{"formula": "V₄AuAlC₂", "sg": "P6̄m2", "xc": "r2SCAN", "unit cell dimension a [Å]": 2.916, "cell length c [Å]": 13.16}
{"formula": "SnPt₂S₂Se₄", "sg": "C2/m", "xc": "HSE06+D3", "unit cell dimension a [Å]": 13.12, "length of lattice vector b [Å]": 3.688, "cell length c [Å]": 8.450, "calculated density [g/cc]": 7.391, "mean nearest-neighbour distance [Å]": 2.450, "conventional unit cell angle β [degrees]": 102.5}